With DFT-PBEsol, we obtain for the (31-41) twin interface in Hf (hcp) (remark: not checked against measurements) an interfacial work of separation of 3.40 J m-2.